According to r2SCAN molecular dynamics, a PKA on the Si sublattice of Si (#227) (single 20.6 eV recoil along [1 0.28 0.54] in a 144-atom cell at 0 K, 4-fold Si coordination, launched 26° from the vector to a bonded neighbour, initial line of flight passing 1.0 Å from the Si atom 2.1 Å ahead) has a kinetic energy of the primary knock-on atom at 3.82 fs of 18.85 eV, a kinetic energy of the primary knock-on atom at 4.8 fs of 17.72 eV, a kinetic energy of the primary knock-on atom at 8.02 fs of 12.46 eV, a kinetic energy of the primary knock-on atom at 12.01 fs of 7.71 eV, a kinetic energy of the primary knock-on atom at 16.74 fs of 6.90 eV and a kinetic energy of the primary knock-on atom at 24.54 fs of 5.72 eV.
According to r2SCAN molecular dynamics, a PKA on the N sublattice of AlN (#186) (wurtzite (B4), 4-fold coordinated by Al, 192-atom box at 0 K, initial momentum tilted about 3° from [0001] and 69° from the bond vector toward a neighbor, with the Al atom 3.1 Å ahead lying 0.2 Å off the recoil axis, one simulation with 74 eV transferred to the struck atom) has a kinetic energy of the primary knock-on atom at 292.02 fs of 0.09 eV, a kinetic energy of the primary knock-on atom at 438.84 fs of 0.07 eV and a kinetic energy of the primary knock-on atom at 657.18 fs of 0.11 eV.
At the r2SCAN molecular dynamics level, a PKA on the O sublattice of Al2O3 (corundum lattice, primary knock-on atom with 4 bonds to Al, 190-atom simulation cell at 0 K, initial velocity along [-0.77 -0.23 1 0.05], 53° off the direction of a bond partner, impact parameter 0.6 Å for the O atom 2.5 Å ahead, one run at a recoil energy of 24.8 eV) shows a kinetic energy of the primary knock-on atom at 27.83 fs of 2.29 eV, a kinetic energy of the primary knock-on atom at 42.07 fs of 1.45 eV, a kinetic energy of the primary knock-on atom at 63.65 fs of 0.45 eV, a kinetic energy of the primary knock-on atom at 92.97 fs of 0.23 eV, a kinetic energy of the primary knock-on atom at 139.11 fs of 0.50 eV and a kinetic energy of the primary knock-on atom at 210.23 fs of 0.15 eV.
At the r2SCAN molecular dynamics level, a PKA on the Ge sublattice of Ge (#227) (single 9.95 eV recoil event, 4 Ge nearest neighbours, 144-atom supercell at 0 K, initial velocity ~3° from [-1-1-1] and 69° from the vector to one of those neighbours, aimed to miss the Ge atom 4.2 Å ahead by 2.1 Å) shows a kinetic energy of the primary knock-on atom at 5.19 fs of 9.63 eV, a kinetic energy of the primary knock-on atom at 9.67 fs of 9.07 eV, a kinetic energy of the primary knock-on atom at 11.96 fs of 8.75 eV, a kinetic energy of the primary knock-on atom at 19.09 fs of 7.84 eV, a kinetic energy of the primary knock-on atom at 26.62 fs of 7.04 eV and a kinetic energy of the primary knock-on atom at 40.15 fs of 5.68 eV.
At the r2SCAN molecular dynamics level, a PKA on the Mg sublattice of MgO (#225) (single 117 eV recoil event, 6 O nearest neighbours, 184-atom supercell at 0 K, initial velocity ~3° from [100] and 3° from the vector to one of those neighbours, aimed to miss the O atom 2.1 Å ahead by 0.1 Å) shows a kinetic energy of the primary knock-on atom at 3.33 fs of 93.58 eV, a kinetic energy of the primary knock-on atom at 4.49 fs of 56.70 eV, a kinetic energy of the primary knock-on atom at 6.68 fs of 10.20 eV, a kinetic energy of the primary knock-on atom at 10.02 fs of 4.00 eV, a kinetic energy of the primary knock-on atom at 15.38 fs of 2.23 eV and a kinetic energy of the primary knock-on atom at 22.8 fs of 1.09 eV.
At the r2SCAN molecular dynamics level, a PKA on the O sublattice of HfO2 (monoclinic baddeleyite, a < b < c, β = 99°, PKA coordinated by 4 Hf, 192-atom supercell at 0 K, recoil direction about 3° from [-100] and 43° from the direction to a bonded neighbor, impact parameter 1.2 Å to the O atom 2.2 Å ahead, single trajectory at a PKA energy of 20.6 eV) (remark: may be off, as a trajectory didn't conserve energy well) shows a kinetic energy of the primary knock-on atom at 27.9 fs of 3.07 eV, a kinetic energy of the primary knock-on atom at 43.04 fs of 0.13 eV, a kinetic energy of the primary knock-on atom at 62.96 fs of 0.37 eV, a kinetic energy of the primary knock-on atom at 92.31 fs of 0.62 eV, a kinetic energy of the primary knock-on atom at 140.56 fs of 0.25 eV and a kinetic energy of the primary knock-on atom at 208.06 fs of 0.01 eV.
At the r2SCAN molecular dynamics level, a PKA on the O sublattice of SiO2 (α-quartz type, PKA coordinated by 2 Si, 180-atom supercell, 0 K, recoil direction [0.1 0.09 -0.19 1], 54° from the direction to a bonded neighbor, impact parameter 1.3 Å with the Si atom 1.0 Å ahead, PKA energy 15.7 eV, single trajectory) shows a kinetic energy of the primary knock-on atom at 27.39 fs of 1.13 eV, a kinetic energy of the primary knock-on atom at 41.02 fs of 0.35 eV, a kinetic energy of the primary knock-on atom at 62.54 fs of 0.53 eV, a kinetic energy of the primary knock-on atom at 92.5 fs of 0.24 eV, a kinetic energy of the primary knock-on atom at 141.25 fs of 0.05 eV and a kinetic energy of the primary knock-on atom at 208.75 fs of 0.22 eV.
According to r2SCAN molecular dynamics, a PKA on the C sublattice of C (#227) (single 56.3 eV recoil along [-1 -0.48 0.9] in a 184-atom cell at 0 K, 4-fold C coordination, launched 16° from the vector to a bonded neighbour, initial line of flight passing 0.4 Å from the C atom 1.5 Å ahead) has a kinetic energy of the primary knock-on atom at 2.25 fs of 38.53 eV, a kinetic energy of the primary knock-on atom at 3.45 fs of 17.50 eV, a kinetic energy of the primary knock-on atom at 4.99 fs of 13.19 eV, a kinetic energy of the primary knock-on atom at 7.17 fs of 10.71 eV, a kinetic energy of the primary knock-on atom at 10.65 fs of 6.49 eV and a kinetic energy of the primary knock-on atom at 16.53 fs of 2.19 eV.
At the r2SCAN molecular dynamics level, a PKA on the C sublattice of SiC (#186) (4H polytype, on one of the polytype's inequivalent sites, bonded to 4 Si, 192-atom cell at 0 K, kicked about 3° off [11-20], 36° from pointing at a bonded neighbour, on a line that passes 0.2 Å from the C atom 3.1 Å ahead, one trajectory after a recoil of 20.6 eV) shows a kinetic energy of the primary knock-on atom at 2.47 fs of 17.96 eV, a kinetic energy of the primary knock-on atom at 3.72 fs of 14.79 eV, a kinetic energy of the primary knock-on atom at 5.03 fs of 11.52 eV, a kinetic energy of the primary knock-on atom at 7.22 fs of 9.61 eV, a kinetic energy of the primary knock-on atom at 10.72 fs of 8.18 eV and a kinetic energy of the primary knock-on atom at 16.62 fs of 3.39 eV.
According to r2SCAN molecular dynamics, a recoiling Si atom in Si3N4 (β-Si3N4 structure, bonded to 4 N, 182-atom cell at 0 K, kicked along [-0.9 -0.1 1 -0.09], 56° from pointing at a bonded neighbour, on a line that passes 1.3 Å from the N atom 3.0 Å ahead, one trajectory after a recoil of 81 eV) has a kinetic energy of the primary knock-on atom at 3.35 fs of 73.08 eV, a kinetic energy of the primary knock-on atom at 4.82 fs of 68.91 eV, a kinetic energy of the primary knock-on atom at 7.38 fs of 61.84 eV, a kinetic energy of the primary knock-on atom at 11.22 fs of 46.83 eV, a kinetic energy of the primary knock-on atom at 16.23 fs of 43.46 eV and a kinetic energy of the primary knock-on atom at 24.22 fs of 30.23 eV.
At the r2SCAN molecular dynamics level, a recoiling Ge atom in SiGe (F-43m) (bonded to 4 Si, 144-atom cell at 0 K, kicked along [-0.2 -1 -0.57], 29° from pointing at a bonded neighbour, on a line that passes 1.2 Å from the Si atom 2.1 Å ahead, one trajectory after a recoil of 22.6 eV) shows a kinetic energy of the primary knock-on atom at 665.39 fs of 0.35 eV and a kinetic energy of the primary knock-on atom at 999.11 fs of 0.30 eV.
According to r2SCAN molecular dynamics, a PKA on the As sublattice of GaAs (#216) (single 10.9 eV recoil event, 4 Ga nearest neighbours, 144-atom supercell at 0 K, initial velocity ~3° from [-1-1-1] and 3° from the vector to one of those neighbours, aimed to miss the Ga atom 2.5 Å ahead by 0.1 Å) has a kinetic energy of the primary knock-on atom at 7.31 fs of 9.70 eV, a kinetic energy of the primary knock-on atom at 9.56 fs of 8.66 eV, a kinetic energy of the primary knock-on atom at 11.94 fs of 7.17 eV, a kinetic energy of the primary knock-on atom at 17.64 fs of 2.82 eV, a kinetic energy of the primary knock-on atom at 27.71 fs of 0.05 eV and a kinetic energy of the primary knock-on atom at 40.23 fs of 0.55 eV.